Calculated properties

CuAsO4 in I-4, neutral H interstitial, 24-atom cell, from the pure elements; DFT-PBEsol; ΔE_f: -1.6 eV
Ga4Si2TeSe in I-4; GLLB-SC; hole effective mass (harmonic mean over directions): 0.190 m₀
SrAu5Ga in I-4m2; DFT-HSE06; density of electronic states g(E) within roughly 0.2 eV on either side of the Fermi level: 0.259 states/eV per atom
Mn2Pt3Ni5 in P4/mmm, substitutional palladium on the nickel site (Pd_Ni) (site 2 of 3), 20% Pd doping; DFT-r2SCAN; density of electronic states g(E) within roughly 0.4 eV on either side of the Fermi level: 0.760 states/eV per atom; DOS spin polarization near E_F: -43.75 %; total spin moment per cell: 12.35 μ_B; max. atomic spin moment m_s: 3.925 μ_B
Sc4TaPN4 in Immm; DFT-r2SCAN; average volume per atom: 12 A^3/atom
Ca2Ga3Al, (010) slab, approximately 9 Å thick, indexed in the ordered unit cell, with Zn on the outermost Al sites; DFT-r2SCAN; E_vac − E_F: 3.7 eV
NaPdTl2F6 in I4/mmm; DFT-r2SCAN; theoretical E_gap: 0.0 eV
Ag2CrGaF8 in Cmmm, neutral missing fluorine atom (v_F) (next to 1 Cr), simulation box of 24 atoms; r²SCAN+rVV10; total spin moment per cell: 7 μ_B; max. atomic spin moment m_s: 3.132 μ_B
Ti3MoAl2(10-10) slab in P-3m1, 15.4-Å-thick slab; DFT-PBEsol; density of electronic states g(E) within roughly 0.2 eV on either side of the Fermi level: 0.676 states/eV per atom
WPd7 in I4/mmm, Cu substituting for Pd (next to 8 Pd and 4 W), 7.14% Cu; AM05; density of electronic states g(E) within roughly 0.4 eV on either side of the Fermi level: 0.883 states/eV per atom
RhCo2Ni2Al5 in P4/mmm; MACE-MPA-0 (machine-learned potential); average volume per atom: 12 A^3/atom
LaZnNiGe2(100) slab in I-4m2, 4.1-Å-thick slab; DFT-r2SCAN; density of electronic states g(E) within roughly 0.2 eV on either side of the Fermi level: 0.373 states/eV per atom